First-principles data

CaMg$_6$ (No. 62)
functional: r2SCAN
Ca-3d N(E$_F$) per eV per Ca atom: 0.62

YRu2Sb2 (I4/mmm)
functional: r2SCAN
C11: 180 GPa
C12: 118 GPa
C13: 90.1 GPa
C33: 200 GPa
C44: 36.8 GPa
C66: 72.8 GPa

Cs$_8$Ga$_{11}$Cl (No. 167)
functional: HSE06
calculated band-gap energy: 1.26 eV

Ti$_4$Bi$_2$P (No. 140)
functional: r2SCAN
number of electrons in occupied 3p states per P atom: 3.6
normalized first moment of the occupied P 3p projected density of states about E$_F$: -5.05 eV

GdHICl (No. 164)
functional: HSE06
calculated minimum vertical gap between the valence and conduction bands: 4.31 eV
calculated band-gap energy (incl. SOC): 3.84 eV

LuHSe (P-6m2)
functional: r2SCAN
electron eff. mass (ab plane): 0.21 m_0
electron m* (∥ c): 0.58 m_0

BaPd$_2$Sn$_2$ (No. 11)
functional: r2SCAN
width of the hyperbolic region: 0.00 eV
absorptive part ε$_2$ of the interband dielectric function averaged from 800 to 2500 nm: 38

K$_2$Mn$_3$V$_2$O$_8$(OH)$_2$ (No. 12)
functional: r2SCAN+U
number of electrons in occupied 2p states per O atom: 5.0
occupied O 2p band centre relative to the VBM: -3.73 eV
number of electrons in occupied 1s states per H atom: 0.3
occupied H 1s band centre relative to the VBM: -7.38 eV

SrCd$_2$UO$_6$ (No. 146)
functional: HSE06
calculated minimum vertical gap between the valence and conduction bands: 3.88 eV
calculated band-gap energy (incl. SOC): 3.59 eV
calculated direct gap E$_g$,dir with spin-orbit coupling included: 3.61 eV

BaCuGe (No. 187)
functional: r2SCAN
avg. Bader charge (Ba): 1.24 e
avg. Bader charge (Cu): -0.37 e
avg. Bader charge (Ge): -0.87 e

C$_8$H$_{16}$I$_4$O$_4$U (No. 14)
functional: r2SCAN+rVV10
modulus of the U atomic spin moment with SO coupling: 1.74 μ_B

LaBi$_2$Sb$_2$ (No. 63)
functional: r2SCAN+rVV10
absorption cross section per unit volume of a small sphere in water from 400 to 700 nm: 13 μm²/μm³
absorption cross section per unit volume of a small sphere in water from 700 to 1350 nm: 4.0 μm²/μm³

TiRhZn (No. 63)
functional: r2SCAN
shear modulus: 65.7 GPa
modulus of elasticity: 174 GPa
Poisson coefficient: 0.33
D$_{calc}$: 8.06 g/cm3
inverse volume compressibility: 166 GPa
elastic anisotropy index Aᵁ: 0.31

Zr$_5$Ga$_2$Sb (No. 140)
functional: r2SCAN
ħω_p: 2.52 eV
root-mean-square Fermi velocity: 2.36 ×10⁵ m/s
resistivity–mean free path product (ρλ): 19.7 ×10⁻¹⁶ Ω m²
minimum plasma energy ħω_p: 2.17 eV
largest principal value of ω$_p$: 2.67 eV
ρ × λ (best axis): 18.0 ×10⁻¹⁶ Ω m²

MgZn3S4 (Pm)
functional: r2SCAN shifted to the HSE06 gap
refractive index at 589 nm for light polarized along c: 2.27
index of refraction for b-polarized light (589 nm): 2.28
refractive index along the a axis at 589 nm: 2.28

Fe$_2$P$_5$O$_{15}$ (No. 7)
functional: r2SCAN+U
depth of the other spin channel's band edge below the valence band maximum: 1.71 eV
opposite-spin conduction band edge above the CBM: 3.15 eV

CaMg$_{14}$CrO$_{16}$ (No. 47)
functional: r2SCAN+U
site-resolved magnetic moment (Cr): 3.07 μ_B

Ce$_2$RhIr$_3$Si$_4$ (No. 115)
functional: r2SCAN
formation energy: -1.13 eV atom⁻¹

C$_{13}$H$_{13}$N$_5$O (No. 2)
functional: r2SCAN+rVV10
shortest H–N bond length: 1.02 Å
shortest C–H bond length: 1.08 Å
shortest C–N bond length: 1.32 Å
shortest C–O bond length: 1.35 Å
C–C nearest-neighbor distance: 1.39 Å

MnCoRhZn (F-43m)
functional: r2SCAN
number of electrons in occupied 3d states per Mn atom: 5.6
normalized first moment of the occupied Mn 3d projected density of states about E$_F$: -2.60 eV
number of electrons in occupied 3d states per Co atom: 7.9
normalized first moment of the occupied Co 3d projected density of states about E$_F$: -1.85 eV
number of electrons in occupied 4d states per Rh atom: 8.6
normalized first moment of the occupied Rh 4d projected density of states about E$_F$: -2.59 eV

C3H4EuN4O3 (P21/c)
functional: r2SCAN+rVV10
principal EFG component V$_{zz}$ at the Eu site: -9.42 ×10²¹ V/m²
electric field gradient asymmetry η at the europium nucleus: 0.82
Eu quadrupolar coupling magnitude: 206 MHz
highest zero-field quadrupole resonance frequency of the Eu nuclei: 56.0 MHz

ZrCoRhZn (No. 216)
functional: r2SCAN
number of electrons in occupied 4d states per Zr atom: 3.2
normalized first moment of the occupied Zr 4d projected density of states about E$_F$: -2.61 eV
number of electrons in occupied 3d states per Co atom: 7.9
normalized first moment of the occupied Co 3d projected density of states about E$_F$: -1.73 eV
number of electrons in occupied 4d states per Rh atom: 8.4
normalized first moment of the occupied Rh 4d projected density of states about E$_F$: -2.78 eV

La$_6$CN$_2$ (No. 12)
functional: r2SCAN+rVV10
resistivity–mean free path product along the worst axis: 46.2 ×10⁻¹⁶ Ω m²
charge-current spin polarization P$_j$: 2 %

Zr$_2$Ru$_3$Al (No. 123)
functional: r2SCAN
C11: 367 GPa
C12: 111 GPa
C13: 115 GPa
C33: 385 GPa
C44: 68.0 GPa
C66: 86.1 GPa

Y$_6$Mg$_{23}$As (No. 225)
functional: r2SCAN
shortest Y–As bond length: 2.86 Å
Mg–Mg nearest-neighbor distance: 2.92 Å

MgSnF$_4$ (No. 5)
functional: r2SCAN+SOC
hole-band spin splitting: 0.00 meV
conduction-band spin splitting: 24 meV

La$_3$Ni$_2$Ga$_4$ (No. 12)
functional: r2SCAN
density of electronic states at ε$_F$: 0.42 per eV per atom

RaSnF4 (P4/nmm)
functional: r2SCAN+SOC
hole-band spin splitting: 0.00 meV
linear spin-splitting coefficient for holes: 0.00 eV Å
conduction-band spin splitting: 0.00 meV
SOC-induced spin-splitting parameter α (conduction band): 0.00 eV Å

BaLa$_2$Te$_3$ (No. 71)
functional: r2SCAN+rVV10
unscreened free-carrier plasma energy ħω_p: 3.84 eV
lowest bare plasma energy over all polarisations: 3.42 eV
lowest plasmon excitation energy: 11.33 eV
total solar absorptance of an opaque surface: 63 %
T$_{vis}$ of a 10 nm film: 84 %
width of the hyperbolic region: 0.00 eV

Co$_2$VSi (No. 123)
functional: r2SCAN
avg. Bader charge (Co): -0.77 e
avg. Bader charge (V): 0.89 e
avg. Bader charge (Si): 0.65 e

Ba$_2$Ti$_7$O$_{16}$ (No. 148)
functional: r2SCAN
C15: 28.6 GPa

LaGeBi (No. 63)
functional: r2SCAN+rVV10
Ge–Ge nearest-neighbor distance: 2.62 Å
Bi–Bi nearest-neighbor distance: 3.10 Å
shortest La–Ge bond length: 3.24 Å